Computed values

PBEsol run on Cd4S2TeSe (space group I-4m2) finished: energy of formation = -0.42 eV per atom
PBEsol run on Ni4BC (space group P4/mmm) finished: lowest optical phonon at the zone centre (negative if imaginary) = 74.11 cm⁻¹